According to LDA, NiAuSn2 (P-3m1) has a magnetization M of 0.00 μB/atom.

At the r2SCAN+rVV10 level, Nd5Bi4Te (I4/m) shows a crystal density of 8.36 g/cm³, an energy relative to the most stable decomposition products of 0 meV atom⁻¹ and a Fermi-level density of states of 0.24 per eV per atom.

At the r2SCAN+rVV10 level, the ZnInGeAs3(112) surface (I-42d) (remark: may be polar) shows a surface energy of 0.88 J/m^2.

At the r²SCAN level, FeTe8S7O32 (P1) shows a modulus of rigidity of 20 GPa and a Young's modulus E of 46 GPa.

According to r²SCAN, N in an interstitial position (N_i) in Hg2SnSiP4 (I-4) has a V(host + one N atom) − V(host) of 16.3 Å^3 and a change in total magnetic moment of the cell on adding one N atom of 1 Bohr magnetons.

At the r2SCAN+rVV10 level, CoCd4Zn3Sn8Sb16 (I-4) shows a cell volume per atom of 32.5 A^3/atom.

At the r²SCAN level, the Ni2VGa(211) surface (Fm-3m) (without spin polarization) shows a work function of 4.44 eV.

At the r²SCAN level, H in an interstitial position (H_i) in SrPtGa (P213) (remark: in a cell of 12 atoms) shows a binding energy (BE) of one additional H atom of 0.16 eV and a V(host + one H atom) − V(host) of 1.9 Å^3.

At the the study of doping limits (r2SCAN, against HSE06's band edges) level, RbP3O8 (P-3) shows an n-type doping limit (E_CBM − E_F) of 2.73 eV and a p-type Fermi level limit above E_v of 0.82 eV.

At the r2SCAN+D4 level, Sb2AsSe (Cm) shows a bulk modulus of 41 GPa.

According to HSE06, Cd2ZnS3 (Cmc21) has a calculated band-gap energy of 2.54 eV.

At the HSE06 level, KAlMo2O8 (P-3m1) shows a calculated minimum direct band gap of 5.42 eV and a calculated band gap in the presence of spin-orbit coupling of 5.41 eV.

According to an optimally tuned hybrid (PBE-based), Ra2WO5 (P1) has a tuned fraction of short-range exact exchange of 24.9 % and a WF spread Ω for the orbital used to tune the hybrid of 2.42 Å².

According to r²SCAN, the Ag2CdSiTe3Se(101) surface (P1) has a surface energy of 0.26 J/m^2.

At the r2SCAN+rVV10 level, Hg2As3Br (C2/c) shows a cell volume per atom of 25.4 A^3/atom.

At the r2SCAN+rVV10 level, the AgCuIn2Sn2S8(100) surface (C2221) shows a VBM depth below vacuum of 5.86 eV.

At the r²SCAN level, TiV2Se4 (C2/m) (remark: without spin-orbit coupling) shows a calculated band-gap energy of 0.06 eV.

At the a learned potential, Reuss's bound at 300 K, on a structure that the potential relaxed and DFT didn't level, Ti7TaC8 (Fm-3m) shows a K_R (300 K, MLIP) of 267.1 GPa.

According to PBEsol, Ba5BiIr4O18 (P1) has an E_form of -1.64 eV/atom.

At the r2SCAN+rVV10 level, AgBiTe2 (R-3m) shows an E_form of -0.18 eV/atom.

At the r²SCAN level, SrZnB2O5 (C2) shows a crystal density of 3.98 g/cm³, an energy relative to the most stable decomposition products of 18 meV atom⁻¹ and an atomisation energy per atom of 5.90 eV/atom.

According to r²SCAN, Sc16TiGe15O56 (R-3m) has a crystal density of 5.13 g/cm³, an energy relative to the most stable decomposition products of 7 meV atom⁻¹ and an atomisation energy per atom of 6.07 eV/atom.

According to r²SCAN, the Ti2FeRu3Rh2B2(001) surface (P2/m) has a r²SCAN ΔE_ads(H) of -0.954 eV.

At the a search for hops corrected in HSE06 (with a learned potential, which alone relaxed some or all structures) level, Ac6NpO12 (R-3) shows an E_m (Cu_i, lowest-barrier path, HSE06) of 1.334 eV.

According to r²SCAN, MgBeSn2As4 (I-4) has a crystal density of 4.77 g/cm³, an energy relative to the most stable decomposition products of 23 meV atom⁻¹ and an atomisation energy per atom of 3.25 eV/atom.

According to optB86b-vdW, CdI2-type MnI2 has a site magnetic moment (max.) of 4.39 Bohr magnetons, a magnetisation μ_0M of 0.00 T and a ferromagnetic stabilization energy relative to the lowest competing magnetic order of -21 meV per magnetic atom. When it is measured, the ordered moment is 4.6 μB (hexagonal, for Mn, neutron diffraction).

At the r²SCAN level, the (11-22) surface of PbAs2O6 (P-31m) shows a surface energy of 0.56 J/m^2.

According to r²SCAN, Bi7O6F9 (Aem2) has a flatness of the equilibrium crystal habit of 1.07 and an area fraction of the dominant facet family in the Wulff shape of 36 %.

According to RPBE, the Zr2TaGe2(211) surface (P4/mbm) has a DFT-RPBE adsorption energy E_ads of H of -1.201 eV.

According to r²SCAN, the (10-4) surface of Hg2Mo2O7 (P2/c) has a surface energy of 0.26 J/m^2.

According to HSEsol, Hf3ZrO8 (I-42m) has an E_form of -3.69 eV/atom.

At the HSEsol level, pyrochlore Tb2Ti2O7 (remark: 4f moments left out) shows a magnetization M of 0.00 μB/atom.